Simulation summary

defective SrHfO3 in the perovskite structure with 1 O vacancy and 2 Hf-site Y per 8 f.u., lowest-energy ordering sampled, stress-free Pm structure, pseudocubic axes labeled so that a ≤ b ≤ c
functional: r2SCAN+rVV10
remark: this method missed its lab check
soft phonon frequency for polarization along a: 71 1/cm
frequency of the soft mode polarized along b: 225 1/cm
ω_soft (E ∥ c): 132 1/cm
a-axis soft-mode contribution normalized to the a-axis ionic dielectric constant: 0.19
relative contribution of the soft mode to the lattice dielectric constant along b: 0.14
soft-mode fraction of the ionic dielectric constant along c: 0.09

Cl2(a) → 2 Cl(a) step on a NbSi2(10-12) slab with Si termination
functional: harmonic transition-state theory on optB88-vdW//rev-vdW-DF2
remark: the same calculation in rev-vdW-DF2 missed its lab check on barriers; no saddle, as the path falls straight to the products; a reactant or product has no intact minimum
300 °C reverse rate constant per site at unit coverages, log10(k/s⁻¹): -20.6

surface reaction BHCl_ads → BCl_ads + H_ads on single-crystal W(110)
functional: rev-vdW-DF2
remark: this method missed its lab check
activation energy from the adsorbed reactant: 0.21 eV

substrate-free ZrO2 film with a thickness of 10 cation layers, cut parallel to the (110) plane of the polar Pca21 crystal, polar axis ∥ c, adsorbate-free
functional: r2SCAN+rVV10
remark: not checked against measurements
mean cation–anion bond length in cation layer 1 (numbered from the surface, average of the two faces): 2.075 Å
mean cation–anion bond length in cation layer 2 (numbered from the surface, average of the two faces): 2.143 Å
mean cation–anion bond length in cation layer 3 (numbered from the surface, average of the two faces): 2.144 Å
mean cation–anion bond length in cation layer 4 (numbered from the surface, average of the two faces): 2.148 Å
mean cation–anion bond length in cation layer 5 (numbered from the surface, average of the two faces): 2.148 Å

the Lu adatom on Lu/Si-terminated CrB-type LuSi(001), ideal cut
functional: DFT-PBEsol
remark: the same calculation in r2SCAN missed its lab check on pure metals' adatoms; this ideal face wouldn't be stable in equilibrium
E_m∥, migration barrier in the [100] direction: 1.39 eV
Arrhenius activation energy for diffusion (formation + migration) in direction [100], stoichiometric material at 300 °C: 2.92 eV
energy barrier to migration at right angles to [100]: 1.65 eV
Arrhenius activation energy for diffusion (formation + migration) at right angles to [100], stoichiometric material at 300 °C: 3.18 eV

CaF2(111), reaction Ca* + F* + HBr(g) → CaBr* + HF(g) at a top Ca atom (originally bonded to 7 F), 1.52 nm² cell
functional: HSE06-D3(BJ)//r2SCAN+rVV10
remark: not checked against measurements
reaction energy of ligand uptake: -0.45 eV

bare Cu(111), reaction [C4H10O3P]* + Ru(tmm)(CO)3 → [C4H10O3P]Ru(tmm)(CO)2* + CO (Ru(tmm)(CO)3 = tricarbonyl(trimethylenemethane)ruthenium) at a full inhibitor layer of butylphosphonic acid (bound by BuPO3H2 → PC4H10O3* + ½ H2; 5.4 per nm²), less one molecule per cell,, 1.48 nm² cell, gas at 10 Pa
functional: transition-state theory on rev-vdW-DF2//r2SCAN+rVV10
remark: not checked against measurements; from a constrained structure, not a true saddle; the products lie above the transition state; the reference layer relaxed to a lower form; the top may be a constrained point on the way into the layer; with estimated vibrations
base-10 logarithm of the per-site net rate in s⁻¹ at 150 °C, assuming no competing reactions: -40.1
base-10 logarithm of the per-site net rate in s⁻¹ at 250 °C, assuming no competing reactions: -32.4
base-10 logarithm of the per-site net rate in s⁻¹ at 350 °C, assuming no competing reactions: -27.1

TiSi2 (space group Fddd), unsupported (001) film with a thickness of 0.64 nm, made, a shortest and c longest, 3 atomic planes, 5.1 ordered F adatoms per nm² on the top side, I ∥ [100] at 300 K
functional: PBEsol on rescaled r2SCAN geometries
remark: not checked against measurements; functionals differ widely on its moments
ballistic electrical conductance per unit transverse length: 3.96 G₀/nm
area-normalized ballistic conductance: 0.482 ×10¹⁵ S/m²
ballistic conductance per unit area relative to bulk: 0.717
CRTA conductivity divided by the bulk value at identical τ: 0.354
G_bal/G_bal,clean along the same crystal direction: 0.774

2H-MoSe2 (space group P6_3/mmc), B-for-Mo substitution
functional: DD-RSH-CAM
d_NN(B–Se) at q = -2: 2.02 Å
off-centre displacement of the B atom at charge -2: 0.87 Å

bare (111)B face of GaAs reconstructed with 2×2 periodicity, reaction Ga(CH3)3(g) → Ga(CH3)2* + CH3* (dissociative adsorption) at two atoms of one trimer (bare As and bare As), in-plane supercell area 1.66 nm²
functional: RPBE//r2SCAN+rVV10
remark: not checked against measurements; other bonds change too
product energy referenced to the separated reactants: 0.99 eV

titanium-doped ZrO2 in the polar Pca2_1 phase, Ti on 25% of cation sites, no applied stress, one SQS realization with cell contents Zr24Ti8O64
functional: DFT (LDA)
remark: not checked against measurements
calculated bandgap (counting any defect levels): 2.70 eV

zinc-blende Si0.5Ge0.5, Pd-for-Si substitution, chemically ordered alloy, most stable configuration at every charge state
functional: hybrid DFT (HSE06)
remark: the same atoms are lower as another defect; the spin is unsure; not checked against measurements
V_rel (q = 0): 0.4 Å3
lower bound over defect orientations of the formation energy change per unit tensile biaxial strain in the (001) plane, defect charge 0: -81 meV/%
maximum dE_f/dε over defect orientations for biaxial tensile strain in the (001) plane, charge state 0: 155 meV/%
strain derivative of the defect formation energy for uniaxial stress along [110] (tensile strain positive), charge state 0, minimum over defect orientations: -39 meV/%
dE_f/dε for uniaxial stress ∥ [110] (ε > 0 in tension, q = 0, max. over orientations): 75 meV/%

adlayer of NiCp on Ni/Si-terminated NiSi(010) (axes b < a < c), slab cell with a surface area of 1.16 nm²
functional: optB88-vdW//rev-vdW-DF2
remark: not checked against measurements; the surface itself rearranges
E_f per adsorbate at 3.5 nm⁻² (average, referenced to Ni(s), CH4(g) and H2(g)): 4.52 eV

Ti(NH)F4 on the N/Ti-terminated (100) surface of TiN
functional: rev-vdW-DF2
shortest Ti–N bond length between adsorbate and surface: 2.25 Å
shortest adsorbate-surface Ti-Ti bond length: 3.00 Å
shortest F–Ti bond length between adsorbate and surface: 1.97 Å
shortest N–Ti bond length between adsorbate and surface: 1.98 Å
longest Ti–F bond in the adsorbed species: 2.12 Å
intra-adsorbate Ti–N bond length: 1.85 Å

surface reaction CFO_ads → CO_ads + F_ads on single-crystal Mo(110)
functional: rev-vdW-DF2
length of the breaking C-F bond in the transition state: 1.61 Å
magnitude of the imaginary frequency at the transition state in the rigid-slab approximation: 239 1/cm
Q_ads^TS (Bader, net): -1.25 e
ΔZPE‡ (forward): -0.03 eV

Al2O3 on As-terminated GaAs(001), As atom (bonded to 1 H at 1.55 Å and 2 Ga at 2.47 to 2.52 Å; 0.7 Å into the GaAs from the interface) in a stack
functional: PBEsol ΔSCF on HSE06 geometries
remark: atoms' shifts narrowly missed their lab check; one small model of the interface
ΔBE(As 3d) vs. the GaAs interior mean: 0.19 eV
As 3d core-level shift in the initial-state approximation, referenced to the mean line inside the GaAs: -0.03 eV
ΔBE(As 3d) from final-state screening (vs. GaAs interior average): 0.22 eV

P on S's site beside a vacancy of S across the layer in free-standing monolayer 2H-MoS2
functional: r2SCAN+rVV10
remark: such values missed their lab check
E(+1/0) - E_VBM: 0.05 eV
E_CBM - E(+1/0): 1.72 eV
(+1/0) charge transition level relative to the vacuum level: -6.11 eV
E(0/-1) - E_VBM: 0.96 eV
E_CBM - E(0/-1): 0.81 eV
(0/-1) charge transition level relative to the vacuum level: -5.20 eV

RuAl (space group Pm-3m), fully relaxed (110)[001] shear deformation
functional: DFT (r2SCAN)
remark: run without spin, though a magnetic state lies lower at the highest stress; past the first instability in r2SCAN
lowest phonon frequency at 21% shear strain (small-supercell wavevectors, translational modes excluded, negative if imaginary): -2.46 THz

C adsorbed on Nb(110), lowest-energy site at a coverage of 1.6 C/nm²
functional: rev-vdW-DF2
remark: this method missed its lab check on pure metals
adsorption energy E_ads of C referenced to CH4(g) − 2 H2(g) (negative when exothermic): 0.32 eV

amorphous oxide with a metal composition of In:Ga:Zn = 2:1:2, O atom (bonded to 3 In and 1 Zn; 2.67 Å from the defect) at an O vacancy holding one H (charge +1; as H on metal; the missing O was bonded to 3 In and 1 Ga; nearest metals Ga at 1.9 Å, In at 2.2 Å, In at 2.4 Å, In at 2.5 Å and Ga at 3.4 Å)
functional: LAK on r2SCAN geometries
remark: such values missed their lab check; a learned potential made the glass
electric quadrupole coupling constant C_Q of the O-17 nucleus: 3.10 MHz

initially bare bixbyite In2O3(111), after adsorbing 6.8 H per nm², 1.78 nm² cell
functional: r2SCAN+rVV10
remark: a rebuilt layer, which a real surface needn't reach; electrons probably enter the slab's conduction band, so it's sensitive to the cell and method
E_vac(modified) − E_vac(unmodified), each relative to the potential deep in the slab: -0.95 eV

hydroxylated monoclinic HfO2(-111), with 2.3 terminal OH and 2.3 bridging OH per nm², band of the O-H stretch of OH bonded to Hf (one mode per cell) at the reacting site before the step OH* + aniline → NHPh* + H2O, 1.3 nm² cell
functional: DFT-PBEsol
average interatomic distance in the bonds that stretch: 0.972 Å

N dangling bond (backed by two Si) with Se in place of the N near the interface of nitrided SiO2 on Si(001), at a depth of 2.0 Å in amorphous SiO2 from interface 2
functional: hybrid DFT (HSE06)
remark: one site in one model
net spin moment of the cell at charge 0: 0.00 μB
distance from the Se atom to its nearest bonded neighbor, Si, in the 0 charge state: 2.222 Å
q_IAO(Se), charge state 0: -0.36 e

otherwise H-saturated Si(001)(2×1), reaction SiH2Cl2(g) → SiHCl2* + H* (dissociative adsorption) at neighbouring atoms of two dimers in one row (bare Si and bare Si), in-plane supercell area 2.36 nm²
functional: r2SCAN+rVV10
remark: this method missed its lab check on barriers; a barrierless path may exist
transition-state energy relative to the adsorbed state: 0.12 eV
energy of the transition state above the separated reactants: -0.26 eV
reverse activation barrier E_a(rev): 2.33 eV
maximum uphill energy along the reaction pathway, from any state to any later one: 0.12 eV

brookite TiO2 with 2 Al for Ti and 2 Sb for Ti in 8 formula units, stress-free P-1 cell, most stable atomic arrangement found
functional: r2SCAN+rVV10
remark: not checked against measurements; the brookite cell's phonons weren't tested
smallest unit-cell parameter: 5.151 Å
second-longest unit-cell edge: 5.433 Å
maximum cell edge length, max(a, b, c): 9.097 Å
V/f.u.: 31.83 Å3
maximum displacement from an ideal lattice site: 0.12 Å

ceria (CeO2), Sc-for-Ce substitution
functional: DD-RSH-CAM
remark: less sure for a partly filled d or f shell; r2SCAN misplaces the host's 4f levels; this method missed its lab check
E(+2/+1) - E_VBM: 1.52 eV
E_CBM - E(+2/+1): 3.62 eV
E(+1/-1) - E_VBM: 1.96 eV
E_CBM - E(+1/-1): 3.17 eV

SiC (space group F-43m), (110) APB, after in-plane translation away from the ideal configuration, under 2% in-plane biaxial compression
functional: HSE06 on r2SCAN geometries
remark: not checked against measurements
planar fault energy: 2346 mJ/m²

hydroxylated α-Al2O3(0001), with 15.3 bridging OH per nm², O atom (bonded to O of the surface; accepting 2 H bonds from O) of adsorbed atomic O, coverage 0.73 per nm²
functional: HSE06 ΔSCF on r2SCAN+rVV10 geometries
remark: less sure, as electrons probably drifted into a level that the hole pulls down
O 1s core-level binding energy (CLBE, from the surface's pre-adsorption vacuum level, aligned to one measured peak): 535.29 eV
O 1s CLS relative to the substrate component: 1.14 eV

ZnInGaO4 (space group R3m), Ba-for-Zn substitution
functional: DD-RSH-CAM
zero-phonon line for electron capture in charge state +1: 3.06 eV
E_rel (e⁻ capture at q = +1): 1.26 eV
avg. phonon energy (e⁻ capture at q = +1): 43 meV
lower bound on the Huang–Rhys factor S for electron capture in charge state +1: 29.1
classical electron capture barrier ΔE_b (initial charge +1): 0.64 eV
luminescence band maximum for radiative capture of an electron by the defect with charge +1: 1.80 eV

monoclinic Ga2O3, Mn-for-Ga substitution, 6-fold O-coordinated Ga site, mean distance 2.00 Å, total magnetic moment 3 μB for q = +1 and 4 μB for q = 0
functional: DD-r2SCAN
remark: the host also self-traps holes; such values missed their lab check
luminescence band width at 0 K for capture of a hole by the defect with charge 0: 0.57 eV

SiH2Cl2 on hydroxylated wurtzite ZnO(0001) (5.6 bridging OH/nm²), coverage 0.92 per nm², reacted: split into SiH2Cl (on O) and Cl (on Zn), 1 Si-Cl bond opened
functional: r2SCAN+rVV10
remark: not checked against measurements; the slab has an unscreened polarization field; other products may be lower
E_ads for reactive adsorption from the gas phase (negative if exothermic): -3.22 eV

charge-compensated Y/Sc co-doped polar orthorhombic HfO2 (Pca2_1) with Y on 6.25% and Sc on 6.25% of cation sites and vacancies on 3.12% of O sites, cell relaxed to zero stress, single Hf28Y2Sc2O62 SQS, lowest-energy polarization inversion path found with no imposed uniformity, 32 f.u.
functional: HSE06 on r2SCAN+rVV10 geometries
calculated bandgap (at the transition state): 5.78 eV